MACE-MPA-0+D3(BJ) (machine-learned potential) predicts that Bi3SeTe2 (#156) has a GH of 17.96 GPa, an aggregate Young's modulus Y (VRH) of 47.16 GPa, an elastic stiffness c11 of 70.46 GPa, an elastic stiffness c12 of 26.65 GPa, an elastic stiffness c13 of 33.17 GPa and an elastic stiffness c33 of 53.11 GPa.
GGA-PBEsol predicts that beta-Sn3N4 (P63/m) has a GH of 32.40 GPa, an aggregate Young's modulus Y (VRH) of 88.99 GPa, an elastic stiffness c11 of 145.9 GPa, an elastic stiffness c12 of 109.1 GPa, an elastic stiffness c13 of 73.63 GPa and an elastic stiffness c33 of 263.2 GPa. In experiments on Sn3N4 (γ, spinel, Fd-3m), the shear modulus is 64 GPa (nanoindentation).
PET-OMat-S+D3(BJ) (machine-learned potential) gives Cd2HgSTe2 (#44) a GH of 12.15 GPa, an aggregate Young's modulus Y (VRH) of 33.41 GPa, a polycrystalline Poisson's ratio ν (Hill average) of 0.375, a longitudinal wave velocity of the polycrystalline aggregate of 3.114 km/s, a polycrystalline transverse sound velocity of 1.393 km/s and a θD from the mean sound velocity of 148.2 K.
PET-OMat-S (machine-learned potential) predicts that ordered CaSn0.5Ge0.5 (#38) has a GH of 22.69 GPa, an aggregate Young's modulus Y (VRH) of 57.30 GPa, a polycrystalline Poisson's ratio ν (Hill average) of 0.263, a longitudinal wave velocity of the polycrystalline aggregate of 4.190 km/s, a polycrystalline transverse sound velocity of 2.377 km/s and a θD from the mean sound velocity of 258.9 K.
PET-OMAD-S (machine-learned potential) predicts that ordered Mg0.5Cd0.5Se0.25S0.75 (#8) has a GH of 15.29 GPa, an aggregate Young's modulus Y (VRH) of 41.98 GPa, a highest phonon frequency at q = 0 for the cell used in the calculation of 331.0 cm-1, a ΔH_mix relative to MgCdS2 (P3m1) and MgCdSe2 (P3m1) of 10.56 meV/atom, a polycrystalline Poisson's ratio ν (Hill average) of 0.373 and a longitudinal wave velocity of the polycrystalline aggregate of 4.455 km/s.
SevenNet-0+D3(BJ) (machine-learned potential) predicts that MoSeTe (#160) has a GH of 18.53 GPa, an aggregate Young's modulus Y (VRH) of 49.78 GPa, an elastic stiffness c11 of 115.4 GPa, an elastic stiffness c12 of 68.01 GPa, an elastic stiffness c13 of 21.36 GPa and an elastic stiffness c33 of 65.75 GPa.
GGA-PBEsol predicts that AlF9Ga2 (#164) has a GH of 63.66 GPa, an aggregate Young's modulus Y (VRH) of 162.9 GPa, a highest phonon frequency at q = 0 for the cell used in the calculation of 720.0 cm-1, a polycrystalline Poisson's ratio ν (Hill average) of 0.280, a longitudinal wave velocity of the polycrystalline aggregate of 7.583 km/s and a polycrystalline transverse sound velocity of 4.193 km/s.
PET-OMat-S (machine-learned potential) gives ordered YHfZr0.5Ti1.5 (#42) a GH of 37.49 GPa, an aggregate Young's modulus Y (VRH) of 95.14 GPa, a highest phonon frequency at q = 0 for the cell used in the calculation of 216.3 cm-1 and a ΔH_mix relative to YHfZr2 (Pmm2) and YHfTi2 (Pmm2) of -6.267 meV/atom.